With B1WC, we obtain for monoclinic Al₄SeS₃Te₂ (Cm) an E_mix (ref. Al₂Se₂Te and Al₂S₂Te, both I41md) of 0.833 meV/atom.